derived from the RPA on formation and cohesion (on PBEsol's orbitals) predicts that SrPd [Cmcm] has a formation energy of a compound per Sr atom by the RPA of -1.18 eV.